Simulation summary

PBE run on WNbS3Se in P3m1 (remark: doubtful: it includes the strain energy of another functional's geometry) finished: formation energy from the elements = -0.87 eV/atom
LDA run on WMoTe4 in No. 31 finished: formation energy from the elements = -0.21 eV/atom
PBE run on GaSn in No. 194 finished: formation energy from the elements = 0.07 eV/atom
LDA run on TiNbWN3 in Imm2 (remark: doubtful: it includes the strain energy of another functional's geometry) finished: formation energy from the elements = -1.28 eV/atom